{"formula": "Si: the Si(001) surface with 1 C and 2 O added, structure 5b05c8", "xc": "PBEsol", "relative energy (starting structure = 0) [eV]": -0.35}